SrYCuSe2S (Cmcm, #63); r2SCAN+SOC; Seebeck coefficient S (undoped, DOS scattering, 900 K): -670 μV/K
bismuth copper oxysulfide (P4/nmm, #129); r2SCAN+SOC (remark: The undoped crystal's own electrons and holes change the coefficient by 10 μV/K or more up to 10¹⁹ per cm³ at 600 K and up to 10²⁰ at 900 K, and the second set's often at heavier doping and lower temperature too. Those values, of which some even have their sign reversed, hang on the gap, and on giving electrons and holes the same relaxation time. r2SCAN usually makes a gap too narrow. HSE06 gives these bands a gap of 0.97 eV); Seebeck coefficient S (undoped, DOS scattering, 300 K): -588 μV/K; Seebeck coefficient S (undoped, DOS scattering, 600 K): -274 μV/K; Seebeck coefficient S (undoped, DOS scattering, 900 K): -181 μV/K
BaPd2P4 (I4/mmm); r2SCAN+SOC (remark: The undoped crystal's own electrons and holes change the coefficient by 10 μV/K or more up to 10²¹ per cm³ at 300 K, up to 10²¹ at 600 K and up to 10²¹ at 900 K, and the second set's often at heavier doping and lower temperature too. Those values hang on the overlap, and on giving electrons and holes the same relaxation time. r2SCAN can close a real gap. HSE06 gives these bands no gap); Seebeck coefficient S (undoped, DOS scattering, 300 K): 4 μV/K; Seebeck coefficient S (undoped, DOS scattering, 600 K): -3 μV/K; Seebeck coefficient S (undoped, DOS scattering, 900 K): -7 μV/K
Cu2GaAlTe4 (I-42m); HSE06+SOC; Seebeck coefficient S (undoped, DOS scattering, 600 K): -508 μV/K; Seebeck coefficient S (undoped, DOS scattering, 900 K): -367 μV/K
SrCuScTe2S (Cmcm, #63); HSE06+SOC; Seebeck coefficient S (undoped, DOS scattering, 600 K): -75 μV/K; Seebeck coefficient S (undoped, DOS scattering, 900 K): -115 μV/K
In5As3S3 (Pmm2, #25); r2SCAN+SOC (remark: The undoped crystal's own electrons and holes change the coefficient by 10 μV/K or more up to 10¹⁸ per cm³ at 900 K, and the second set's often at heavier doping and lower temperature too. Those values hang on the gap, and on giving electrons and holes the same relaxation time. r2SCAN usually makes a gap too narrow. HSE06 gives these bands a gap of 0.98 eV); Seebeck coefficient S (undoped, DOS scattering, 600 K): -537 μV/K; Seebeck coefficient S (undoped, DOS scattering, 900 K): -363 μV/K
AgInZrS4 (Imma, #74); HSE06+SOC; Seebeck coefficient S (undoped, DOS scattering, 900 K): -776 μV/K
CaAg2Te2 (P-3m1, #164); r2SCAN+SOC; Seebeck coefficient S (undoped, DOS scattering, 900 K): -690 μV/K
rhombohedral perovskite mercury titanate (R-3c, #167); r2SCAN+SOC; Seebeck coefficient S (undoped, DOS scattering, 900 K): -967 μV/K
MgZrN2 (I4_1/amd, #141); r2SCAN+SOC (remark: The undoped crystal's own electrons and holes change the coefficient by 10 μV/K or more up to 10¹⁸ per cm³ at 900 K, and the second set's often at heavier doping and lower temperature too. Those values hang on the gap, and on giving electrons and holes the same relaxation time. r2SCAN usually makes a gap too narrow. HSE06 gives these bands a gap of 1.57 eV); Seebeck coefficient S (undoped, DOS scattering, 600 K): -786 μV/K; Seebeck coefficient S (undoped, DOS scattering, 900 K): -557 μV/K
Hf2Se3S3 (Pm); HSE06+SOC; Seebeck coefficient S (undoped, DOS scattering, 600 K): 558 μV/K; Seebeck coefficient S (undoped, DOS scattering, 900 K): 336 μV/K
antifluorite dipotassium hexachloroplatinate; r2SCAN+SOC; Seebeck coefficient S (undoped, DOS scattering, 900 K): -1005 μV/K
GaAlTe3 (Cc); r2SCAN+SOC (remark: The undoped crystal's own electrons and holes change the coefficient by 10 μV/K or more up to 10¹⁸ per cm³ at 900 K, and the second set's often at heavier doping and lower temperature too. Those values hang on the gap, and on giving electrons and holes the same relaxation time. r2SCAN usually makes a gap too narrow. HSE06 gives these bands a gap of 1.23 eV); Seebeck coefficient S (undoped, DOS scattering, 600 K): -505 μV/K; Seebeck coefficient S (undoped, DOS scattering, 900 K): -391 μV/K
cubic caesium potassium antimonide; HSE06+SOC; Seebeck coefficient S (undoped, DOS scattering, 900 K): -845 μV/K
Ba3Sc2S6 (I4/mmm, #139); HSE06+SOC; Seebeck coefficient S (undoped, DOS scattering, 900 K): 296 μV/K
HfZr2Ni3PdAs4 (Pm, #6); HSE06+SOC; Seebeck coefficient S (undoped, DOS scattering, 300 K): -3 μV/K; Seebeck coefficient S (undoped, DOS scattering, 600 K): 3 μV/K; Seebeck coefficient S (undoped, DOS scattering, 900 K): 10 μV/K